Calculated properties

We ran HSE06 on Au₅Pd₃Pt₄ [Cm] (remark: doubtful) and found that its enthalpy of mixing ΔH_mix from the P3̄m1 end members PtPd₂ and PtAu₂ is -40.17 meV per atom.